Simulation summary

Task: estimate the r²SCAN-D4//ωB97X-D3(BJ) result for the gas-phase dissociative electron attachment e⁻ + YEt2(OH) → YEt(OH) + C2H5⁻ (remark: not checked against measurements).
Answer: reaction threshold energy from thermochemistry at 0 K 2.93 eV

Task: estimate the r²SCAN-D4//ωB97X-D3(BJ) result for the gas-phase silylation Rh(acac)(cod) + SiH2Cl2 → Rh(SiHCl2)(cod) + Hacac (Hacac: acetylacetone (enol), acac: acetylacetonate, cod: 1,5-cyclooctadiene) (remark: not checked against measurements).
Answer: ΔHTS (298 K, singlet, step 1 of 2, vs. separated reactants) 2.9 kJ/mol

Task: estimate the r²SCAN+rVV10 on rescaled rev-vdW-DF2 geometries result for interstitial S in the subsurface region of the Si-terminated h-MoSi₂(101̄1) surface (1.4 S/nm², most stable site at depth ≤ 2.15 Å) (remark: the same calculation in rev-vdW-DF2 missed its lab check on pure metals; a host atom moved far off its site; metastable, as a structure with a displaced host atom lies over 1 eV lower).
Answer: E_abs (S reference: H₂S(g) − H₂(g), exothermic if < 0) 3.97 eV and relative energy (on-surface sulfur taken as zero) 5.57 eV

Task: estimate the r2SCAN result for BAs in F4̄3m (relaxed [111] tensile loading at a fixed hydrostatic pressure of −2 GPa, stress and strain measured from equilibrium at that pressure).
Answer: bond distance r_B–As (bond with the largest elongation, ε_tensile = 0%) 2.083 Å, bond distance r_B–As (bond with the largest elongation, ε_tensile = 1%) 2.099 Å, bond distance r_B–As (bond with the largest elongation, ε_tensile = 2.5%) 2.126 Å, bond distance r_B–As (bond with the largest elongation, ε_tensile = 5%) 2.174 Å, bond distance r_B–As (bond with the largest elongation, ε_tensile = 7.5%) 2.229 Å and bond distance r_B–As (bond with the largest elongation, ε_tensile = 10%) 2.290 Å

Q: What does PBE0-D3(BJ) on r²SCAN+rVV10 geometries give for the reaction Si-C + HCl → Si-Cl + H-C of one molecule with one Si-C bond in H-free amorphous silicon oxycarbide with 9 at.% C (Si₄₂C₁₀O₆₄ model) (for a single site chosen for its low-energy transition state, bond length 1.97 Å, the Si under attack bound to 2 O and 2 C and the departing C to 4 Si, Si–C–Si angles to the bond 84°, 104° and 129°) (remark: barely checked against measurements; the glass is a bond-switching model; probably about 0.2 eV too low, to judge by coupled cluster on molecules)?
A: The ΔE‡ (relative to the separated gas molecule and glass) is 1.20 eV and the reaction barrier measured from the molecule's most stable state beside the bond is 1.50 eV.

Q: What does r2SCAN give for a freestanding 3.12 nm (001) film of WSi₂ in I4/mmm (24 atomic planes, both surfaces ending in Si 1.29 Å above the adjacent W plane as cut, current in the [010] direction at 300 K, from atomic-sphere projections)?
A: The surface-state fraction GSS/G of the ballistic conductance (states over 75% localised within 5 Å of the surface) is 35 %.

Q: What does harmonic transition-state theory on rev-vdW-DF2 give for the reaction cyclo[CH2CHCHCHCHCH]* → C6H6* + H* on Si/Ti-terminated Ti5Si3(0001) (remark: this method missed its lab check on barriers; the program warned about an electronic state)?
A: The lg(k_fwd/s⁻¹) at 200 °C is 8.3, the lg(k_fwd/s⁻¹) at 300 °C is 9.2, the lg(k_fwd/s⁻¹) at 400 °C is 9.9 and the log10 kb (s⁻¹ per site, unit coverages) at 300 °C is -3.1.

Q: What does PBEsol give for the band of the O-H stretch of hydrogen-bonded OH bonded to Si (the lower in wavenumber of 2 such; one mode per cell) at the reacting site after the step O-H* + HfCl4 → O-HfCl3* + HCl on alpha-quartz SiO₂(101̄0) carrying 7.6 vicinal silanols per square nanometre (cell area 1.3 nm²) (remark: not checked against measurements; the product may have lower forms)?
A: The IR band intensity per simulation cell (electric field along the surface normal) is 290 km/mol.